{"formula": "5-layer stack of BN in Ab Bc Cb Ac Ca stacking", "case": "sites lettered from the bottom, anions in capitals", "xc": "DFT (LDA)", "remark": "not checked against measurements; the LDA lacks long-range dispersion", "binding energy per interface between layers [meV Å⁻²]": 10.14}
{"formula": "multilayer WSe2 (layers: 5, stacking: AbA BaB AcA BaB AbA)", "case": "sites lettered from the bottom, anions in capitals", "xc": "r²SCAN+rVV10", "remark": "not checked against measurements", "binding energy per interface between layers [meV Å⁻²]": 22.20, "ΔV (top vacuum − bottom vacuum) [mV]": 0.0, "vertical 2D polarization (up is positive) [pC/m]": 0.000}
{"formula": "5-layer stack of WS2 in AbA CaC BcB CbC BcB stacking", "case": "sites lettered from the bottom, anions in capitals", "xc": "r²SCAN+rVV10", "remark": "not checked against measurements", "binding energy per interface between layers [meV Å⁻²]": 22.52, "ΔV (top vacuum − bottom vacuum) [mV]": 110.0, "vertical 2D polarization (up is positive) [pC/m]": 0.974}
{"formula": "5-layer stack of MoS2 in AbA CaC AbA BaB AcA stacking", "case": "sites lettered from the bottom, anions in capitals", "xc": "DFT (LDA)", "remark": "not checked against measurements; the LDA lacks long-range dispersion", "binding energy per interface between layers [meV Å⁻²]": 12.65}